Simulation summary

[r2SCAN on HSE06 geometries] monoclinic hafnia [P2₁/c, monoclinic], nitrogen–lithium complex (N_O–Liᵢ), charge +1, spin 1/2, on the O site with 3 Hf at a mean 2.08 Å, about C1 symmetry, nucleus: O with 3 Hf at 2.03 to 2.16 Å, 2.86 Å from the atom with the most spin (remark: this charge is never the stable one; in a test radical the isotropic part was over 25% off the all-electron value): isotropic hyperfine parameter a for ¹⁷O = -9.20 MHz, anisotropic ¹⁷O hyperfine coupling constant b (A∥ = a + 2b) = -4.41 MHz
[r2SCAN on HSE06 geometries] α-aluminum oxide, hafnium–vacancy complex (HfAl–VAl), charge +1, spin 3/2, about C1 symmetry, nucleus: O with 4 Al at 1.87 to 1.99 Å, 4.85 Å from the atom with the most spin (remark: the ground state is unsure; in a test radical the isotropic part was over 25% off the all-electron value): isotropic hyperfine parameter a for ¹⁷O = -11.6 MHz, anisotropic ¹⁷O hyperfine coupling constant b (A∥ = a + 2b) = -8.50 MHz
[DD-PBE0 on HSE06 geometries] HZO [Pc, monoclinic], magnesium–tungsten complex (MgHf–WHf), polar orthorhombic phase, Hf and Zr in alternate (001) planes, charge -2, spin 1, about C1 symmetry, nucleus: O with 1 W at 2.06 Å, 1 Hf at 2.13 Å and 1 Zr at 2.14 Å, 2.06 Å from the atom with the most spin: isotropic hyperfine parameter a for ¹⁷O = 2.19 MHz, anisotropic ¹⁷O hyperfine coupling constant b (A∥ = a + 2b) = 2.21 MHz, ¹⁷O quadrupole coupling constant = 2.70 MHz, spin-up minus spin-down electron count in the atom's Voronoi cell = 0.076 electrons
[PBEsol on HSE06 geometries] monoclinic zirconium dioxide [P2₁/c, monoclinic], scandium-on-zirconium substitution (ScZr), charge 0, spin 1/2, about C1 symmetry, nucleus: O with 3 Zr at 2.04 to 2.18 Å, 2.82 Å from the atom with the most spin (remark: a lower, rearranged state exists): isotropic hyperfine parameter a for ¹⁷O = -4.10 MHz, anisotropic ¹⁷O hyperfine coupling constant b (A∥ = a + 2b) = -10.4 MHz, ¹⁷O quadrupole coupling constant = -1.23 MHz, spin-up minus spin-down electron count in the atom's Voronoi cell = 0.067 electrons